the Ir-Ni compound Ir5Ni (Amm2) was studied in r²SCAN, where its average DOS within approximately ±0.2 eV of the Fermi level equals 1.312 states/eV per atom.

Within PBEsol, the calcium cobalt zinc oxide Ca2CoZnO6 (C2/m) is found to have an average DOS within approximately ±0.2 eV of the Fermi level of 0.604 states/eV per atom, a spin polarization around the Fermi energy of -90.15 % and a largest atomic spin magnetic moment of 1.443 μB.